Na2CuN in P4/mmm by r2SCAN (remark: doubtful: the cell and its end members may not have kept one structure) => mixing enthalpy with respect to Pm-3m Cu<sub>3</sub>N and Pm-3m Na<sub>3</sub>N -222.4 meV atom⁻¹
NaCu<sub>2</sub>N (sodium copper nitride) in P4/mmm by HSE06 (remark: doubtful: it includes the strain energy of another functional's geometry) => mixing enthalpy with respect to Pm-3m Cu<sub>3</sub>N and Pm-3m Na<sub>3</sub>N -178.9 meV atom⁻¹